Computed values

According to GFN1-xTB (tight binding), rhombohedral C₅GeSi₄ [R3m] has an atomic volume of 11.5 Å³ per atom.

According to r2SCAN+D4, antifluorite CMg₂ (-1.5% (001) biaxial strain) has a lowest optical phonon frequency at Γ (imaginary shown as negative) of 381.7 1/cm, a relative permittivity ε_r (electronic contribution, averaged over directions) of 7.524, a long-wavelength index of refraction (isotropic average) of 2.743 and a linear birefringence (e-ray index minus o-ray index) of -0.001.

At the r²SCAN level, D019 Co₃W (-1% axial strain in the [0001] direction) shows a lattice parameter a of 5.062 Å, a unit-cell edge length c of 4.068 Å, a mass density of 13.27 g/cc, a mean nearest-neighbor separation of 2.483 Å, a min. W–1NN distance of 2.526 Å and a distance from W to its farthest first-shell neighbor of 2.531 Å. In experiments on unstrained Co3W (hP8, P63/mmc), a = 5.13 Å.

According to GW (G₀W₀@r2SCAN), ilmenite-type ZnSiO3 [R-3] has a calculated E_g^dir of 6.763 eV.

At the HISS level, orthorhombic AlAs₂Ga₃Sb₂ [Cmm2] shows a calculated E_g^dir of 1.097 eV.

At the PBEsol level, InGa5Sb6 [P3m1] (-3% biaxial strain in the (10-10) plane, other dimensions held) (remark: doubtful: differences from other cells or methods may come from unequal k-meshes, smearings or other settings; without LO-TO splitting) shows a highest optical phonon frequency at Γ of 234 1/cm.

At the PET-OMat-S+D3(BJ) (machine-learned potential) level, trigonal Mg₂SSe₃Zn₂ [P3m1] shows an atomic volume of 23.4 Å³ per atom.

According to AM05, tetragonal beryllium magnesium zinc sulfide BeMgZn₂S₄ [P4̄2m] (-1% (100) biaxial strain) has an atomic volume of 18.5 Å³ per atom.